Calculated properties

sample 23 of the Si₀.₅Ge₀.₅/amorphous Ti₀.₅₀(Si,Ge)0.50 junction with As in place of Si at site 1 of plane 3 (coordination shell: 4 Si); r2SCAN meta-GGA; volume expansion caused by the dopant 1.76 Å3; residual ΔE after dopant removal 0.00047 eV; magnitude of the irreversible volume change left after dopant removal 0.038 Å3
a-Ti₀.₅₀Si₀.₅₀/Si contact sample 1 with interstitial Sb in the film (site 2, neighbors: 3 Ti, 6 Si); r2SCAN meta-GGA; volume expansion caused by the dopant 21.2 Å3; residual ΔE after dopant removal 0.00027 eV; magnitude of the irreversible volume change left after dopant removal 0.00027 Å3
a-Ti₀.₅₀Si₀.₅₀/Si contact sample 1 with interstitial P in the film (site 2, neighbors: 1 Ti, 4 Si); r2SCAN meta-GGA; volume expansion caused by the dopant 9.98 Å3; residual ΔE after dopant removal 0.00064 eV; magnitude of the irreversible volume change left after dopant removal 0.026 Å3
boron impurity occupying silicon site 4 in plane 3, surrounded by 4 Si, at an amorphous Ti₀.₃₃Si₀.₆₇ contact on silicon (sample 4); r2SCAN meta-GGA; volume expansion caused by the dopant -9.07 Å3; residual ΔE after dopant removal 0.0023 eV; magnitude of the irreversible volume change left after dopant removal 0.22 Å3
a-Ti₀.₅₀(Si,Ge)0.50/Si₀.₅Ge₀.₅ interface with B replacing Ge at site 3 of the amorphous film (5 Ti and 2 Ge neighbours, sample 3); r2SCAN meta-GGA; volume expansion caused by the dopant -0.653 Å3; residual ΔE after dopant removal -0.0015 eV; magnitude of the irreversible volume change left after dopant removal 1.0 Å3